First-principles data

formula, system, theory, mean length of its Cu-Cu bonds to the surface (before the kick) [Å], length of its Cu-F bond to the surface (before the kick) [Å], Bader charge of the kicked Cu (before the kick) [e], mean Bader charge of the Cu bonded to it (before the kick) [e], mean Bader charge of the F bonded to it (before the kick) [e]
initially clean Cu(111) with 1.5 F atoms added per nm², "recoil ejection of Cu from the surface, kick along the outward normal to the Cu atom, which has 9 Cu-Cu and 1 Cu-F bonds to the surface and lies 1.40 Å below the highest atom, 0.66 nm² cell at 0 K", r²SCAN, 2.55, 2.08, 0.18, 0.04, -0.73